Calculated properties

orthorhombic K<sub>2</sub>As<sub>3</sub> (space group No. 69)
functional: r²SCAN+rVV10
V/N: 30.8 Å³ per atom

rhombohedral Hf<sub>2</sub>VIr<sub>3</sub> (space group No. 166)
functional: r2SCAN
Hf 5d partial density of states at the Fermi level per eV per Hf atom: 0.89
V 3d partial density of states at the Fermi level per eV per V atom: 0.98
Ir 5d partial density of states at the Fermi level per eV per Ir atom: 0.43

CaGa2Sb2O7 (space group R32)
functional: r2SCAN
band gap E<sub>g</sub> neglecting spin-orbit coupling (r2SCAN): 3.56 eV

Ti4Ta2Nb5 (space group P-1)
functional: r2SCAN
product of resistivity and electron mean free path along the least favourable axis: 10.1 ×10⁻¹⁶ Ω m²
spin polarization of the current: 11 %

trigonal K<sub>2</sub>Ca<sub>2</sub>Si<sub>2</sub>O<sub>7</sub> (space group No. 162)
functional: r2SCAN
average QTAIM charge of K: 0.85 e
average QTAIM charge of Ca: 1.60 e
average QTAIM charge of Si: 3.30 e
average QTAIM charge of O: -1.64 e

orthorhombic FeCo<sub>2</sub> (space group No. 63)
functional: r2SCAN
ε<sub>1</sub> at 633 nm: -2.2
imaginary relative permittivity (2nk) at 633 nm: 16

tetragonal TiV<sub>5</sub>Mo<sub>4</sub> (space group No. 123)
functional: r2SCAN
absorptive part of the interband relative permittivity at 3 eV: 22
absorptive part of the interband relative permittivity at 5 eV: 13

tetragonal Mn<sub>6</sub>FePt (space group No. 123)
functional: r2SCAN
volume-specific absorption cross-section σ<sub>abs</sub>/V of a small sphere in H₂O (400–700 nm): 11 μm²/μm³
volume-specific absorption cross-section σ<sub>abs</sub>/V of a small sphere in H₂O (700–1350 nm): 4.5 μm²/μm³

orthorhombic ordered ScRh<sub>2</sub>Ge<sub>0.5</sub>Si<sub>0.5</sub> (space group No. 38)
functional: r2SCAN
unscreened intraband plasma energy: 3.87 eV
minimum Drude plasma frequency over polarization directions: 3.59 eV
lowest plasmon frequency: 18.40 eV
solar-weighted absorptance of an optically thick sample: 49 %
fraction of daylight transmitted by a 10-nm-thick film: 26 %
width of the photon-energy range with hyperbolic dispersion: 0.00 eV

Li4Ni5Co3O16 (space group Cm)
functional: r²SCAN+U
μ<sub>0M</sub>: 0.046 T

monoclinic Ba<sub>4</sub>AsPBr<sub>2</sub> (space group No. 10)
functional: r²SCAN+rVV10
V/N: 37.5 Å³ per atom

monoclinic MnVI<sub>4</sub> (space group No. 10)
functional: r²SCAN+U+rVV10 shifted to the HSE06 gap
lowest photon energy with direct absorption coefficient α<sub>dir</sub> ≥ 1 μm⁻¹: 3.56 eV
calculated absorption onset relative to the band gap: 0.19 eV
lowest photon energy with direct absorption coefficient α<sub>dir</sub> ≥ 10 μm⁻¹: 4.22 eV
optical absorption coefficient for vertical transitions at a wavelength of 589 nm: 0.00 per μm
ideal solar cell efficiency for a 0.5 μm thick absorber with direct absorption only: 1.2 %